{"compound": "CdZn2Te3 (cadmium zinc telluride)", "space_group": "Cc, No. 9", "system": "+1.5% (001) biaxial strain", "method": "SevenNet-l3i5+D3(BJ) (machine-learned potential)", "atomic volume [Å³/atom]": 30.9}
{"compound": "Al2Cu2Pd2TiHf", "space_group": "P-4m2, No. 115", "method": "HSE06 hybrid DFT", "remark": "doubtful: it includes the strain energy of another functional's geometry", "E_f [eV/atom]": -0.64}
{"compound": "Ba2Zn3Si (barium zinc silicide)", "space_group": "P-6m2, No. 187", "method": "r2SCAN meta-GGA", "remark": "doubtful", "c-axis resistivity–mean free path product [10⁻¹⁶ Ω m²]": 59.40}
{"compound": "TiCuSi2 (titanium copper silicide)", "space_group": "P4/nmm, No. 129", "method": "DFT (PBEsol)", "density of states within about 0.2 eV of the Fermi energy [states/eV per atom]": 0.476, "arithmetic mean of the Voigt and Reuss shear moduli [GPa]": 99.16, "VRH-averaged elastic modulus E [GPa]": 242.6, "elastic stiffness c11 [GPa]": 254.3, "elastic stiffness c12 [GPa]": 123.5, "elastic stiffness c13 [GPa]": 87.64}
{"compound": "KRbAg2ZrTe4", "space_group": "P2", "method": "HSE06 hybrid DFT", "frequency of the lowest Γ-point optical mode (negative values denote imaginary frequencies) [1/cm]": 32.85}
{"compound": "Hf3CN2", "space_group": "P-62m, No. 189", "system": "lattice parameters set to Nb3CN2 values", "method": "DFT (PBEsol)", "intrinsic resistivity at 300 K [μΩ-cm]": 39.8}
{"compound": "Mg4AgCu intermetallic", "space_group": "I422, No. 97", "method": "DFT (PBEsol)", "E_f [eV/atom]": -0.12}
{"compound": "MoNb2Al9", "space_group": "Fmmm", "method": "DFT (PBEsol)", "E_f [eV/atom]": -0.37}
{"compound": "SnBeSeTe", "space_group": "P63mc", "method": "BEEF-vdW", "elastic stiffness c13 [GPa]": 4.28, "elastic stiffness c33 [GPa]": 9.11, "elastic stiffness c44 [GPa]": 2.21, "ν_VRH": 0.242}
{"compound": "Mg3La3AlGa2Si3", "space_group": "C2", "method": "HSEsol", "atomic volume [Å³/atom]": 23.0}
{"compound": "PbSnSe2 (lead tin selenide)", "space_group": "P4/nmm, No. 129", "method": "r²SCAN+rVV10", "theoretical energy gap [eV]": 0.00}
{"compound": "TiNb2Co", "space_group": "Imm2", "method": "r2SCAN meta-GGA", "frequency of the lowest Γ-point optical mode (negative values denote imaginary frequencies) [1/cm]": 137.0}
{"compound": "TaMoAu intermetallic", "space_group": "Cmmm, No. 65", "method": "rSCAN", "theoretical energy gap [eV]": 0.00}
{"compound": "LuScCu2O4 (lutetium scandium copper oxide)", "space_group": "P-3m1, No. 164", "method": "r²SCAN+D3(BJ)", "frequency of the lowest Γ-point optical mode (negative values denote imaginary frequencies) [1/cm]": 37.64, "average electronic part of the relative permittivity": 5.194, "mean long-wavelength refractive index": 2.279, "double refraction (n_e − n_o)": -0.187}
{"compound": "BiAs3S6", "space_group": "Pmc21", "method": "DFT-LDA", "remark": "doubtful: it includes the strain energy of another functional's geometry", "ΔH_mix relative to As2S3 (Pnma) and Bi2S3 (Pnma) [meV per atom]": 29.40}
{"compound": "BaAl2Te4 (barium aluminum telluride)", "space_group": "Cccm, No. 66", "method": "DFT (PBEsol)", "remark": "without LO-TO splitting", "top zone-centre optical mode [1/cm]": 352}